Calculated properties

wurtzite AlN co-doped with Mg on 8.33% of cation sites and O on 8.33% of anion sites (stress-free, one quasi-random Al44Mg4N44O4 cell) was studied in r2SCAN+rVV10, where its mean Z* of O normal to the c axis equals -2.22 e and its Z*_33(O), mean, with axis 3 along c equals -2.36 e.
Within r2SCAN+rVV10, wurtzite GaN co-doped with Be on 8.33% of cation sites and O on 8.33% of anion sites (stress-free, one quasi-random Ga44Be4N44O4 cell) is found to have a mean Z* of O normal to the c axis of -2.47 e and a Z*_33(O), mean, with axis 3 along c of -2.65 e.
Within r2SCAN+rVV10, wurtzite-type ZnO with lithium substituted on 25% and boron on 25% of the cation sites (stress-free, one quasi-random Zn24Li12B12O48 cell) is found to have a mean Z* of O normal to the c axis of -1.86 e and a Z*_33(O), mean, with axis 3 along c of -1.86 e.
wurtzite-type ZnO with lithium substituted on 8.33% and aluminum on 8.33% of the cation sites (stress-free, one quasi-random Zn40Li4Al4O48 cell) was studied in r2SCAN+rVV10, where its mean Z* of O normal to the c axis equals -2.02 e and its Z*_33(O), mean, with axis 3 along c equals -2.06 e.